Calculated properties

Task: estimate the r²SCAN result for an O atom (bonded to 4 In; 1.92 Å from the defect) at an O vacancy (charge +2; the missing O was bonded to 3 In and 1 Zn; nearest metals In at 2.0 Å, Zn at 2.2 Å, In at 2.4 Å, In at 2.5 Å and In at 3.5 Å) in indium zinc oxide (amorphous, 1 In per 1 Zn) (remark: not checked against measurements; a learned potential made the glass; without the cell's charged background, about 0.2 eV higher per unit of positive charge; with the core hole its sign may differ).
Answer: initial-state O 1s binding-energy shift (relative to its element's mean in the defect-free film) 0.73 eV and initial-state O 1s binding-energy shift (relative to the same atom without the defect) 0.00 eV

Q: What does r²SCAN give for an O atom (bonded to 1 In and 2 Ga; 2.73 Å from the defect) at an O vacancy holding one H (charge +1; as H on metal; the missing O was bonded to 2 In and 1 Ga; nearest metals Ga at 1.7 Å, In at 2.1 Å, In at 2.3 Å, Ga at 3.4 Å and Ga at 3.5 Å) in indium gallium oxide (amorphous, 1 In per 2 Ga) (remark: not checked against measurements; a learned potential made the glass; without the cell's charged background, about 0.2 eV higher per unit of positive charge; with the core hole its sign may differ)?
A: The initial-state O 1s binding-energy shift (relative to its element's mean in the defect-free film) is 0.87 eV and the initial-state O 1s binding-energy shift (relative to the same atom without the defect) is 0.52 eV.

Task: estimate the r²SCAN result for an O atom (bonded to 3 Ga; 2.60 Å from the defect) at an O vacancy (charge 0; the missing O was bonded to 2 In and 2 Ga; nearest metals Ga at 1.6 Å, Ga at 1.7 Å, In at 2.6 Å, In at 2.8 Å and Ga at 3.4 Å) in indium gallium oxide (amorphous, 2 In per 1 Ga) (remark: not checked against measurements; a learned potential made the glass; includes a lasting rearrangement of the glass; with the core hole its sign may differ).
Answer: initial-state O 1s binding-energy shift (relative to its element's mean in the defect-free film) 0.47 eV and initial-state O 1s binding-energy shift (relative to the same atom without the defect) 0.06 eV

Task: estimate the r²SCAN result for an O atom (bonded to 3 In and 1 Ga; 2.63 Å from the defect) at an O vacancy (charge 0; the missing O was bonded to 2 In, 1 Ga and 1 Zn; nearest metals Zn at 1.7 Å, Ga at 1.7 Å, In at 2.4 Å, In at 2.4 Å and Ga at 3.3 Å) in amorphous indium gallium zinc oxide with an atomic ratio of In:Ga:Zn = 4:1:1 (remark: not checked against measurements; a learned potential made the glass; with the core hole its sign may differ).
Answer: initial-state O 1s binding-energy shift (relative to its element's mean in the defect-free film) 0.37 eV and initial-state O 1s binding-energy shift (relative to the same atom without the defect) 0.11 eV

Task: estimate the r²SCAN result for an O atom (bonded to 1 Ga and 3 Zn; 3.20 Å from the defect) at an O vacancy (charge +2; the missing O was bonded to 3 Ga; nearest metals Ga at 1.8 Å, Ga at 1.8 Å, Ga at 2.3 Å, Zn at 3.3 Å and Zn at 3.4 Å) in gallium zinc oxide (amorphous, 1 Ga per 1 Zn) (remark: not checked against measurements; a learned potential made the glass; includes a lasting rearrangement of the glass; without the cell's charged background, about 0.2 eV higher per unit of positive charge; with the core hole its sign may differ).
Answer: initial-state O 1s binding-energy shift (relative to its element's mean in the defect-free film) 0.98 eV and initial-state O 1s binding-energy shift (relative to the same atom without the defect) 0.44 eV

Q: What does r²SCAN give for an O atom (bonded to 4 In; 2.70 Å from the defect) at interstitial H (charge -1; as H on metal; nearest metals In at 1.8 Å, In at 2.6 Å, In at 2.9 Å, In at 3.0 Å and In at 3.1 Å) in amorphous indium gallium zinc oxide with an atomic ratio of In:Ga:Zn = 10:1:1 (remark: not checked against measurements; a learned potential made the glass; the structure isn't a minimum in HSE06; usually not the lowest form at this charge; without the cell's charged background, about 0.2 eV higher per unit of positive charge; with the core hole its sign may differ)?
A: The initial-state O 1s binding-energy shift (relative to its element's mean in the defect-free film) is -0.11 eV and the initial-state O 1s binding-energy shift (relative to the same atom without the defect) is -0.14 eV.

Q: What does r²SCAN give for an O atom (bonded to 1 Ga and 3 Zn; 3.20 Å from the defect) at an O vacancy with one H 3.7 Å away (charge -1; as H on metal; the missing O was bonded to 1 In and 2 Zn; the metals nearest to the vacant site are In at 1.7 Å, Zn at 1.8 Å, Zn at 1.9 Å, Zn at 2.5 Å and Zn at 3.2 Å) in reduced-density amorphous InGaZnO₄ (ρ = 5.24 g cm⁻³) (remark: not checked against measurements; a learned potential made the glass; metals trap two of the electrons, and in HSE06 such forms are almost never as stable as charge +1; without the cell's charged background, about 0.2 eV higher per unit of positive charge; with the core hole its sign may differ)?
A: The initial-state O 1s binding-energy shift (relative to its element's mean in the defect-free film) is 0.07 eV and the initial-state O 1s binding-energy shift (relative to the same atom without the defect) is -0.17 eV.

Q: What does r²SCAN give for an O atom (bonded to 1 In, 2 Ga and 1 Zn; 3.80 Å from the defect) at interstitial H (charge +1; as a hydroxyl; nearest metals Ga at 2.2 Å, Ga at 2.4 Å, Zn at 2.5 Å, In at 3.0 Å and In at 3.0 Å) in amorphous In-Ga-Zn oxide (In:Ga:Zn = 3:2:1) (remark: not checked against measurements; a learned potential made the glass; without the cell's charged background, about 0.2 eV higher per unit of positive charge; with the core hole its sign may differ)?
A: The initial-state O 1s binding-energy shift (relative to its element's mean in the defect-free film) is 0.43 eV and the initial-state O 1s binding-energy shift (relative to the same atom without the defect) is 0.03 eV.

Task: estimate the r²SCAN result for an O atom (bonded to 2 Ga and 1 Zn; 2.45 Å from the defect) at an O vacancy with one H 2.2 Å away (charge -1; as H on metal; the missing O was bonded to 2 Ga and 1 Zn; the metals nearest to the vacant site are Ga at 1.2 Å, Zn at 1.9 Å, Ga at 2.4 Å, Ga at 2.7 Å and Zn at 3.1 Å) in gallium zinc oxide (amorphous, 2 Ga per 1 Zn) (remark: not checked against measurements; a learned potential made the glass; metals trap two of the electrons; without the cell's charged background, about 0.2 eV higher per unit of positive charge; with the core hole its sign may differ).
Answer: initial-state O 1s binding-energy shift (relative to its element's mean in the defect-free film) -0.05 eV and initial-state O 1s binding-energy shift (relative to the same atom without the defect) -0.05 eV

Task: estimate the r²SCAN result for an O atom (bonded to 1 In, 1 Ga and 2 Zn; 3.70 Å from the defect) at an O vacancy (charge +2; the missing O was bonded to 1 Ga and 2 Zn; nearest metals Zn at 2.3 Å, Zn at 2.4 Å, Zn at 2.9 Å, Ga at 3.0 Å and Ga at 3.1 Å) in amorphous In-Ga-Zn oxide (In:Ga:Zn = 1:3:6) (remark: not checked against measurements; a learned potential made the glass; includes a lasting rearrangement of the glass; without the cell's charged background, about 0.2 eV higher per unit of positive charge; with the core hole its sign may differ).
Answer: initial-state O 1s binding-energy shift (relative to its element's mean in the defect-free film) 0.54 eV and initial-state O 1s binding-energy shift (relative to the same atom without the defect) 0.39 eV

Q: What does r²SCAN give for an O atom (bonded to 3 Ga; 3.99 Å from the defect) (the lower in shift of 2 such) at interstitial H (charge +1; as a hydroxyl; nearest metals Ga at 2.3 Å, Ga at 2.4 Å, Ga at 2.5 Å, Ga at 2.6 Å and Ga at 3.4 Å) in gallium zinc oxide (amorphous, 5 Ga per 1 Zn) (remark: not checked against measurements; a learned potential made the glass; includes a lasting rearrangement of the glass; without the cell's charged background, about 0.2 eV higher per unit of positive charge; with the core hole its sign may differ)?
A: The initial-state O 1s binding-energy shift (relative to its element's mean in the defect-free film) is -0.14 eV and the initial-state O 1s binding-energy shift (relative to the same atom without the defect) is 0.04 eV.

Q: What does r²SCAN give for an O atom (bonded to 1 Ga and 3 Zn; 3.01 Å from the defect) at an O vacancy holding two H (charge +2; as one H on metal and a hydroxyl; the missing O was bonded to 1 In, 1 Ga and 2 Zn; nearest metals Zn at 2.0 Å, Zn at 2.0 Å, In at 2.2 Å, Ga at 2.4 Å and Zn at 3.4 Å) in amorphous indium gallium zinc oxide with an atomic ratio of In:Ga:Zn = 1:1:2 (remark: not checked against measurements; a learned potential made the glass; without the cell's charged background, about 0.2 eV higher per unit of positive charge; with the core hole its sign may differ)?
A: The initial-state O 1s binding-energy shift (relative to its element's mean in the defect-free film) is 0.60 eV and the initial-state O 1s binding-energy shift (relative to the same atom without the defect) is 0.20 eV.

Q: What does r²SCAN give for an O atom (bonded to 4 Zn; 3.78 Å from the defect) at an O vacancy with one H 4.1 Å away (charge -1; as H on metal; the missing O was bonded to 1 In and 3 Zn; the metals nearest to the vacant site are In at 1.4 Å, Zn at 1.8 Å, Zn at 2.1 Å, Zn at 2.7 Å and Zn at 3.3 Å) in indium zinc oxide (amorphous, 1 In per 3 Zn) (remark: not checked against measurements; a learned potential made the glass; it may ionize in a larger cell; metals trap two of the electrons, and in HSE06 such forms are almost never as stable as charge +1; without the cell's charged background, about 0.2 eV higher per unit of positive charge; with the core hole its sign may differ)?
A: The initial-state O 1s binding-energy shift (relative to its element's mean in the defect-free film) is -0.45 eV and the initial-state O 1s binding-energy shift (relative to the same atom without the defect) is -0.28 eV.

Q: What does r²SCAN give for an O atom (bonded to 2 In and 2 Zn; to 2 In and 3 Zn without the defect; 3.41 Å from the defect) at an O vacancy holding two H (charge 0; as two H on metals; the missing O was bonded to 2 In and 2 Zn; nearest metals In at 2.1 Å, Zn at 2.2 Å, Zn at 2.4 Å, In at 2.8 Å and Zn at 3.0 Å) in indium zinc oxide (amorphous, 1 In per 2 Zn) (remark: not checked against measurements; a learned potential made the glass; includes a lasting rearrangement of the glass; with the core hole its sign may differ)?
A: The initial-state O 1s binding-energy shift (relative to its element's mean in the defect-free film) is -0.23 eV and the initial-state O 1s binding-energy shift (relative to the same atom without the defect) is 0.12 eV.

Task: estimate the r²SCAN result for an O atom (bonded to 2 In and 2 Ga; 3.96 Å from the defect) at interstitial H (charge -1; as a hydroxyl; nearest metals Ga at 2.3 Å, Zn at 2.4 Å, Zn at 2.7 Å, In at 2.8 Å and Ga at 2.8 Å) in amorphous In-Ga-Zn oxide (In:Ga:Zn = 1:3:2) (remark: not checked against measurements; a learned potential made the glass; metals trap two of the electrons, and in HSE06 such forms are almost never as stable as charge +1; includes a lasting rearrangement of the glass; without the cell's charged background, about 0.2 eV higher per unit of positive charge; with the core hole its sign may differ).
Answer: initial-state O 1s binding-energy shift (relative to its element's mean in the defect-free film) 0.28 eV and initial-state O 1s binding-energy shift (relative to the same atom without the defect) 0.06 eV

Q: What does r²SCAN give for an O atom (bonded to 2 Ga and 2 Zn; to 2 Ga and 1 Zn without the defect; 3.29 Å from the defect) at an O vacancy (charge +2; the missing O was bonded to 1 Ga and 2 Zn; nearest metals Ga at 2.2 Å, Zn at 2.4 Å, Zn at 2.6 Å, Ga at 3.2 Å and Ga at 3.5 Å) in amorphous In-Ga-Zn oxide (In:Ga:Zn = 1:4:1) (remark: not checked against measurements; a learned potential made the glass; includes a lasting rearrangement of the glass; without the cell's charged background, about 0.2 eV higher per unit of positive charge; with the core hole its sign may differ)?
A: The initial-state O 1s binding-energy shift (relative to its element's mean in the defect-free film) is 0.89 eV and the initial-state O 1s binding-energy shift (relative to the same atom without the defect) is 0.64 eV.

Q: What does r²SCAN give for an O atom (bonded to 2 Ga and 2 Zn; to 2 Ga and 1 Zn without the defect; 3.63 Å from the defect) at an O vacancy (charge 0; the missing O was bonded to 1 Ga and 3 Zn; nearest metals Ga at 1.6 Å, Zn at 1.7 Å, Zn at 2.6 Å, Zn at 2.8 Å and Ga at 3.2 Å) in amorphous Ga-Zn oxide (Ga:Zn = 1:5) (remark: not checked against measurements; a learned potential made the glass; with the core hole its sign may differ)?
A: The initial-state O 1s binding-energy shift (relative to its element's mean in the defect-free film) is 0.81 eV and the initial-state O 1s binding-energy shift (relative to the same atom without the defect) is 0.18 eV.

Q: What does r²SCAN give for an O atom (neighbours Ga at 1.88 Å (which has 5 O), Ga at 2.00 Å (5 O), In at 2.17 Å (6 O)) in amorphous In-Ga-Zn oxide (In:Ga:Zn = 3:1:1) (defect-free, quenched sample 5) (remark: not checked against measurements; a learned potential made the glass)?
A: The initial-state O 1s binding-energy shift (relative to its element's mean in the defect-free film) is -0.10 eV.

Task: estimate the r²SCAN result for an O atom (bonded to 2 In and 1 Ga; 3.13 Å from the defect) at interstitial H (charge -1; as H on metal; nearest metals In at 1.7 Å, In at 2.1 Å, In at 2.9 Å, Ga at 3.0 Å and In at 3.6 Å) in amorphous In-Ga oxide (In:Ga = 3:1) (remark: not checked against measurements; a learned potential made the glass; usually not the lowest form at this charge; includes a lasting rearrangement of the glass; without the cell's charged background, about 0.2 eV higher per unit of positive charge; with the core hole its sign may differ).
Answer: initial-state O 1s binding-energy shift (relative to its element's mean in the defect-free film) -0.34 eV and initial-state O 1s binding-energy shift (relative to the same atom without the defect) 0.25 eV

Task: estimate the r²SCAN result for an O atom (bonded to 1 In and 2 Ga; 2.77 Å from the defect) at interstitial H (charge +1; as a hydroxyl; nearest metals Ga at 2.4 Å, Ga at 2.4 Å, Zn at 2.6 Å, Zn at 2.7 Å and In at 2.8 Å) in amorphous indium gallium zinc oxide with an atomic ratio of In:Ga:Zn = 1:2:1 (remark: not checked against measurements; a learned potential made the glass; without the cell's charged background, about 0.2 eV higher per unit of positive charge; with the core hole its sign may differ).
Answer: initial-state O 1s binding-energy shift (relative to its element's mean in the defect-free film) -0.14 eV and initial-state O 1s binding-energy shift (relative to the same atom without the defect) 0.09 eV

Task: estimate the r²SCAN result for an O atom (bonded to 3 In and 1 Ga; 3.13 Å from the defect) at an O vacancy holding one H (charge +1; as H on metal; the missing O was bonded to 3 In; nearest metals In at 1.9 Å, In at 2.1 Å, In at 2.3 Å, In at 3.1 Å and Ga at 3.3 Å) in amorphous indium gallium zinc oxide with an atomic ratio of In:Ga:Zn = 2:1:1 (remark: not checked against measurements; a learned potential made the glass; without the cell's charged background, about 0.2 eV higher per unit of positive charge; with the core hole its sign may differ).
Answer: initial-state O 1s binding-energy shift (relative to its element's mean in the defect-free film) 0.76 eV and initial-state O 1s binding-energy shift (relative to the same atom without the defect) 0.16 eV

Q: What does r²SCAN give for an O atom (bonded to 2 In and 1 Ga; 3.80 Å from the defect) at an O vacancy (charge 0; the missing O was bonded to 2 In and 2 Ga; nearest metals In at 2.0 Å, Ga at 2.0 Å, Ga at 2.4 Å, In at 2.9 Å and In at 3.4 Å) in amorphous In-Ga oxide (In:Ga = 1:1) (remark: not checked against measurements; a learned potential made the glass; with the core hole its sign may differ)?
A: The initial-state O 1s binding-energy shift (relative to its element's mean in the defect-free film) is 0.19 eV and the initial-state O 1s binding-energy shift (relative to the same atom without the defect) is -0.06 eV.

Q: What does r²SCAN give for an O atom (bonded to 4 Zn; 3.23 Å from the defect) at interstitial H (charge +1; as a hydroxyl; nearest metals Zn at 2.2 Å, Zn at 2.3 Å, Zn at 2.5 Å, Zn at 2.8 Å and Zn at 2.9 Å) in indium zinc oxide (amorphous, 1 In per 5 Zn) (remark: not checked against measurements; a learned potential made the glass; without the cell's charged background, about 0.2 eV higher per unit of positive charge; with the core hole its sign may differ)?
A: The initial-state O 1s binding-energy shift (relative to its element's mean in the defect-free film) is 0.07 eV and the initial-state O 1s binding-energy shift (relative to the same atom without the defect) is 0.05 eV.

Task: estimate the r²SCAN result for an O atom (bonded to 1 Ga and 2 Zn; 3.87 Å from the defect) at an O vacancy holding one H (charge -1; as H on metal; the missing O was bonded to 1 Ga and 2 Zn; nearest metals Zn at 1.4 Å, Ga at 1.6 Å, Zn at 2.3 Å, Zn at 3.2 Å and Zn at 3.3 Å) in gallium zinc oxide (amorphous, 1 Ga per 2 Zn) (remark: not checked against measurements; a learned potential made the glass; metals trap two of the electrons, and in HSE06 such forms are almost never as stable as charge +1; without the cell's charged background, about 0.2 eV higher per unit of positive charge; with the core hole its sign may differ).
Answer: initial-state O 1s binding-energy shift (relative to its element's mean in the defect-free film) -0.42 eV and initial-state O 1s binding-energy shift (relative to the same atom without the defect) -0.04 eV

Task: estimate the r²SCAN result for an O atom (bonded to 2 Ga and 2 Zn; 2.68 Å from the defect) at an O vacancy (charge 0; the missing O was bonded to 1 In and 2 Ga; nearest metals Ga at 1.6 Å, In at 1.7 Å, Ga at 2.2 Å, Zn at 2.9 Å and In at 3.1 Å) in amorphous In-Ga-Zn oxide (In:Ga:Zn = 2:3:1) (remark: not checked against measurements; a learned potential made the glass; with the core hole its sign may differ).
Answer: initial-state O 1s binding-energy shift (relative to its element's mean in the defect-free film) 0.16 eV and initial-state O 1s binding-energy shift (relative to the same atom without the defect) -0.15 eV

Q: What does r²SCAN give for an O atom (bonded to 4 In; 3.80 Å from the defect) at an O vacancy (charge 0; the missing O was bonded to 3 In; nearest metals In at 1.9 Å, In at 2.0 Å, In at 2.3 Å, In at 2.5 Å and In at 3.4 Å) in amorphous form of In₂O₃ (remark: not checked against measurements; a learned potential made the glass; it may ionize in a larger cell; includes a lasting rearrangement of the glass; with the core hole its sign may differ)?
A: The initial-state O 1s binding-energy shift (relative to its element's mean in the defect-free film) is 0.14 eV and the initial-state O 1s binding-energy shift (relative to the same atom without the defect) is -0.08 eV.

Q: What does r²SCAN give for an O atom (bonded to 4 In; 3.00 Å from the defect) at an O vacancy (charge +2; the missing O was bonded to 4 In; nearest metals In at 2.3 Å, In at 2.7 Å, In at 2.7 Å, In at 2.8 Å and In at 3.4 Å) in indium zinc oxide (amorphous, 5 In per 1 Zn) (remark: not checked against measurements; a learned potential made the glass; without the cell's charged background, about 0.2 eV higher per unit of positive charge; with the core hole its sign may differ)?
A: The initial-state O 1s binding-energy shift (relative to its element's mean in the defect-free film) is 0.53 eV and the initial-state O 1s binding-energy shift (relative to the same atom without the defect) is 0.32 eV.

Q: What does r²SCAN give for an O atom (bonded to 3 In and 1 Ga; 3.69 Å from the defect) at interstitial H (charge -1; as a hydroxyl; nearest metals Ga at 2.6 Å, In at 2.7 Å, In at 2.7 Å, Zn at 2.8 Å and Zn at 2.8 Å) in amorphous In-Ga-Zn oxide (In:Ga:Zn = 3:1:2) (remark: not checked against measurements; a learned potential made the glass; metals trap two of the electrons, and in HSE06 such forms are almost never as stable as charge +1; includes a lasting rearrangement of the glass; without the cell's charged background, about 0.2 eV higher per unit of positive charge; with the core hole its sign may differ)?
A: The initial-state O 1s binding-energy shift (relative to its element's mean in the defect-free film) is 0.26 eV and the initial-state O 1s binding-energy shift (relative to the same atom without the defect) is -0.15 eV.

Task: estimate the r²SCAN result for an O atom (bonded to 2 In and 2 Zn; 3.63 Å from the defect) at an O vacancy (charge 0; the missing O was bonded to 3 In and 1 Zn; nearest metals In at 1.7 Å, Zn at 1.9 Å, In at 2.5 Å, In at 2.6 Å and In at 3.2 Å) in amorphous indium gallium zinc oxide with an atomic ratio of In:Ga:Zn = 2:1:3 (remark: not checked against measurements; a learned potential made the glass; includes a lasting rearrangement of the glass; with the core hole its sign may differ).
Answer: initial-state O 1s binding-energy shift (relative to its element's mean in the defect-free film) 0.00 eV and initial-state O 1s binding-energy shift (relative to the same atom without the defect) -0.16 eV

Task: estimate the r²SCAN result for an O atom (bonded to 3 In; 2.82 Å from the defect) at two interstitial H from a split H2 (charge 0; as one H on metal and a hydroxyl; the metals nearest to either H are Zn at 1.7 Å, In at 2.1 Å, In at 2.6 Å, In at 2.8 Å and In at 2.9 Å) in indium zinc oxide (amorphous, 2 In per 1 Zn) (remark: not checked against measurements; a learned potential made the glass; with the core hole its sign may differ).
Answer: initial-state O 1s binding-energy shift (relative to its element's mean in the defect-free film) -0.33 eV and initial-state O 1s binding-energy shift (relative to the same atom without the defect) -0.14 eV

Task: estimate the r²SCAN result for an O atom (bonded to 3 In and 1 Zn; 3.56 Å from the defect) at an O vacancy (charge +2; the missing O was bonded to 4 Zn; nearest metals Zn at 2.5 Å, Zn at 2.6 Å, Zn at 2.6 Å, Zn at 2.9 Å and Zn at 3.0 Å) in amorphous indium gallium zinc oxide with an atomic ratio of In:Ga:Zn = 5:1:6 (remark: not checked against measurements; a learned potential made the glass; without the cell's charged background, about 0.2 eV higher per unit of positive charge; with the core hole its sign may differ).
Answer: initial-state O 1s binding-energy shift (relative to its element's mean in the defect-free film) 0.20 eV and initial-state O 1s binding-energy shift (relative to the same atom without the defect) -0.10 eV